crystal & space group & functional & ΔE_coh (AFQMC − DFT) [eV atom⁻¹] \\
\hline
CaCN2 & No. 166 & AFQMC on cohesion (against r2SCAN) & -0.13 \\
KZnSb & No. 194 & AFQMC on cohesion (against r2SCAN) & 0.01 \\
YScO2(O2) & No. 8 & AFQMC on cohesion (against r2SCAN) & -0.05 \\
SrHgO2 & No. 166 & AFQMC on cohesion (against r2SCAN) & -0.06 \\
Ag2ZnSiTe4 & No. 121 & AFQMC on cohesion (against r2SCAN) & 0.06 \\
SnSiO4 & No. 82 & AFQMC on cohesion (against r2SCAN) & 0.01 \\
delafossite AgGaO2 & No. 166 & AFQMC on cohesion (against r2SCAN) & -0.02 \\
K2TeBr4 & I4/mmm & AFQMC on cohesion (against r2SCAN+rVV10) & -0.05 \\
CsCO2N4 & P-1 & AFQMC on cohesion (against r2SCAN) & -0.08 \\
K2SrBe2F8 & No. 166 & AFQMC on cohesion (against r2SCAN) & -0.06 \\
Ba2HBr2F & No. 129 & AFQMC on cohesion (against r2SCAN) & -0.03 \\
WN2 & No. 181 & AFQMC on cohesion (against r2SCAN) & 0.07 \\
antiperovskite Li3OCl & - & AFQMC on cohesion (against r2SCAN) & 0.08 \\
Ca3SiBr2 & No. 12 & AFQMC on cohesion (against r2SCAN) & -0.13 \\
BaGeN2 & Cmce & AFQMC on cohesion (against r2SCAN) & 0.02 \\
MgSiAsP & Cc & AFQMC on cohesion (against r2SCAN) & 0.02 \\